Calculated properties

1. gaseous Cr(CO)5(SMe2), name: pentacarbonyl(dimethyl sulfide)chromium: ωB97M-V//ωB97X-D3(BJ) change in the cation's energy on relaxing from the neutral's geometry -0.37 eV
2. gaseous Pd(MeCp)(allyl), name: (allyl)(methylcyclopentadienyl)palladium: ωB97M-V//ωB97X-D3(BJ) change in the cation's energy on relaxing from the neutral's geometry -0.38 eV
3. gaseous B(iPr)3, name: triisopropylborane: ωB97M-V//ωB97X-D3(BJ) change in the cation's energy on relaxing from the neutral's geometry -0.78 eV
4. gaseous Mg(NHMe)(NEtMe), name: (ethylmethylamido)(methylamido)magnesium: ωB97M-V//ωB97X-D3(BJ) change in the cation's energy on relaxing from the neutral's geometry -0.27 eV
5. gaseous Ir(iPr-amd)(C2H4), name: (N,N'-diisopropylacetamidinato)(ethylene)iridium: ωB97M-V//ωB97X-D3(BJ) change in the cation's energy on relaxing from the neutral's geometry -0.32 eV
6. gaseous YCl2(OSiMe3), name: dichloro(trimethylsiloxo)yttrium: ωB97M-V//ωB97X-D3(BJ) change in the cation's energy on relaxing from the neutral's geometry -0.98 eV, change in the anion's energy on relaxing from the neutral's geometry -0.15 eV
7. gaseous SbCl2(OiPr), name: dichloro(isopropoxo)antimony: ωB97M-V//ωB97X-D3(BJ) (remark: the ion is at best metastable) change in the cation's energy on relaxing from the neutral's geometry -0.74 eV